With harmonic transition-state theory on optB88-vdW//rev-vdW-DF2, we obtain for the reaction Ru(C6H6)* + O* → Ru(cyclo[CCHCHCHCHCH])* + OH* on Ru(10-15) (remark: the same calculation in rev-vdW-DF2 missed its lab check on barriers; an adsorbate's ring lies on the surface, and has nearly left its metal) a log10(k_rev/s⁻¹) at 300 °C, per site at unit coverages of 1.3.